Calculated properties

Formula	System	Theory	Remark	Harmonic wavenumber [cm⁻¹]	Harmonic freq. (deuterated, H → D) [cm⁻¹]
amorphous SiO₂ with a surface OH density of 4.1 nm⁻²	band of the O-H stretch of hydrogen-bonded OH bonded to Si (the highest in wavenumber of 3 such; one mode per cell) at the reacting site after the step O-H* + SiMe3(NEt2) → O-SiMe2(NEt2)* + CH4, in-plane cell area of 1.5 nm²	r2SCAN+rVV10	such values missed their lab check in r2SCAN+rVV10; one small patch, and a learned potential made the glass; the product may have lower forms	3471	2528